Simulation summary

Ta4OsFe2Ir [R-3m], -3.6% uniaxial strain along [0001] by DFT (PBEsol) → density of states within about 0.2 eV of the Fermi level 0.816 states/eV per atom, spin polarisation near the Fermi level 27.74 %, largest spin moment on one atom 1.676 μB, energy relative to the unstrained cell 16.34 meV/atom, uniaxial stress, positive in tension -10.11 GPa
LaIn2N3 [P-3m1], ordered, space group P3m1, 17% unlike pairs by DFT (PBEsol) → energy relative to the P-3m1 order with 33% unlike pairs 36.05 meV/atom
ordered Ga0.5Al1.5O3 [R3] by DFT (LDA) → electron effective mass 0.40 electron masses
CsCdI2Br [C2] by DFT (PBEsol) (remark: doubtful) → hole mass (harmonic mean over directions) 1.501 m_e
h-boron nitride [P6_3/mmc], uniaxial [1-100] strain of -1.6% by rVV10 → lattice constant a 2.491 Å, lattice constant c 6.647 Å, density 2.284 g/cm³, mean distance to the nearest neighbour 1.437 Å, shortest distance from B to its first shell of neighbours 1.437 Å, longest distance from B to its first shell of neighbours 1.450 Å; vs measured: unstrained BN (hexagonal (h-BN), P63/mmc): a = 2.504, c = 6.66 Å; unstrained BN (hexagonal, P63/mmc): density 2.3 g/cm³
Al2NP [P3m1] by PET-OMat-S (machine-learned potential) → shear modulus (Hill average) 58.82 GPa, Young's modulus (Hill average) 150.4 GPa, elastic constant C11 182.3 GPa, elastic constant C12 61.65 GPa, elastic constant C13 76.60 GPa, elastic constant C33 239.5 GPa
HoOs2Ge2 [I4/mmm] by DFT (PBEsol) → volume 17.5 Å³ per atom
Sr2TiNbO6 [P4/mmm], +2.4% uniaxial strain along [110], other dimensions held by LAK → density of states within about 0.2 eV of the Fermi level 0.213 states/eV per atom
BiNbC2 [R3m] by PBE+D3(BJ) → formation energy 0.77 eV per atom
Sn3HfO8 [P2] by DFT (PBEsol) → formation energy -2.22 eV per atom
cristobalite-like boron phosphate by GW (G0W0@PBE) → calculated smallest direct gap 10.47 eV
arsenic triiodide (AsI3) [R-3], uniaxial [1-100] strain of -1% by r²SCAN+D3(BJ) (remark: doubtful) → hole mass (harmonic mean over directions) 1.360 m_e
LaPd2In [P6_3/mmc] by DFT (LDA) → calculated band gap 0.00 eV
Ba2RuCrO6 [I4/mmm] by DFT (r2SCAN) → magnetic moment 0.00 μB per atom
W3Al [Pm-3n], with the lattice vectors of V3Al by PET-OMAD-S (machine-learned potential) → bulk modulus 429 GPa
Mn2Ni2Nb2O9 [P-3c1] by PBE+U → formation energy -2.30 eV per atom
Fe5Cu3 [I4/mmm] by EAM (force field) → lowest optical phonon at the zone centre (negative if imaginary) 77.93 cm⁻¹
ordered RuGe0.25Si0.75 [R3] by SevenNet-l3i5 (machine-learned potential) → volume 13.7 Å³ per atom
ordered In0.5Ga0.5S [P-3m1], (0001)-plane biaxial strain: -0.75% by PBE+D3(BJ) → calculated smallest direct gap 1.165 eV
NiCo2Sn2 [P3m1] by MACE-MPA-0 (machine-learned potential) → elastic constant C44 47.38 GPa
ordered In0.25Al0.75P0.5As0.5 [P3m1], with the lattice vectors of GaAl3P2As2 by DFT (PBEsol) (remark: doubtful) → mean electronic relative permittivity 9.520, long-wavelength refractive index (mean over directions) 3.086
La2AuAlSe5 [P3m1] by rev-vdW-DF2 → formation energy -1.12 eV per atom
HfTiO4 [Pnc2] by DFT (PBE) → calculated band gap 3.12 eV; vs measured: HfTiO4 (orthorhombic, Pbcn): optical gap 3.42 eV (film, annealed, indirect allowed transition, XPS Hf:Ti 0.38:0.62, optical absorption)
PdHgPb4 [I422] by DFT (r2SCAN) → density of states within about 0.2 eV of the Fermi level 0.394 states/eV per atom